ordered CdS0.5Se0.5 (No. 115), under uniaxial strain of +2% in the [001] direction, other dimensions fixed / WC / hole conductivity effective mass (directional harmonic mean): 0.182 mₑ
intermetallic RuIrAgMo (No. 156) / PET-MAD-S 1.6 (machine-learned potential) / lowest ω_opt(Γ) (< 0 if imaginary): 53.64 1/cm
WMoC (R3m) / DFT-PBEsol / room-temperature resistivity: 12.1 uOhm cm
GaBAsSb (No. 160), biaxial ε_∥ = +0.8%, (0001) plane / HSE06@PBE / calculated minimum direct energy gap: 1.368 eV
lead zinc selenide PbZnSe2 (No. 115) / DFT-PBEsol / hole conductivity effective mass (directional harmonic mean): 0.418 mₑ
scandium copper sulfide ScCuS2 (No. 156), under uniaxial strain of -0.8% in the [0001] direction / rev-vdW-DF2 / hole conductivity effective mass (directional harmonic mean): 0.498 mₑ / total energy per atom referenced to zero strain: 0.482 meV/atom / tension-positive uniaxial stress: -1.046 GPa
ordered Zn0.25Cd0.75O (No. 221) / DFT-PBEsol / bulk modulus: 153 GPa
fcc copper / DFT-PBE / bulk modulus: 138 GPa [experiment: bulk modulus = 133 GPa (298 K)]
scandium aluminum nitride Sc2AlN3 (No. 139) / LAK / calculated minimum direct energy gap: 1.012 eV
B2PSb (R3m), +3% uniaxial strain along [0001] / PBE0@PBE / calculated minimum direct energy gap: 2.979 eV
vanadium tantalum niobium carbide VTaNbC3 (No. 107), in the unit cell of TiTaNbC3 / DFT-PBE / DOS near E_F (about ±0.2 eV): 0.442 states/eV per atom
chalcopyrite silver aluminium sulfide (No. 122) / DFT-PBEsol / enthalpy of formation: -0.76 eV atom⁻¹